Computed values

Calculations on ZnSe2 (space group P-421m, #113) with r²SCAN yield a volume per atom of 25.7 Å3/atom.
Calculations on Sr2CaRh (space group Pnma, #62) with r²SCAN yield a total magnetic moment per atom of 0.00 μ_B/atom.